DFT results

1. TaSrH7 in P21/m: HSE06 computed electronic band gap 2.6 eV
2. Mn5Ga2Ge in I-4m2, +1% biaxial strain in the (001) plane: PBEsol+DMFT (remark: not the ground state) computed electronic band gap 0.0 eV
3. CrGeO3 in Pmma, ferromagnetic order: PBEsol+SOC computed electronic band gap 0.0 eV
4. CuV2O6 in P-1, +1% uniaxial strain along [001]: HISS computed electronic band gap 4.4 eV
5. Cd5BeTe6 in P3m1, (11-20) biaxial strain, ε = -1.2%: PBEsol+D3(BJ) computed electronic band gap 0.8 eV
6. Ti4Se6TeS in P1, on the lattice of Mo4Se6TeS: HISS+SOC computed electronic band gap 0.0 eV
7. InCu2Ni2Sb in P-6m2: HSE06 computed electronic band gap 0.0 eV
8. MoTiSe2Te2 in P3m1, (0001) biaxial strain, ε = +2.4%: r²SCAN+rVV10 computed electronic band gap 0.0 eV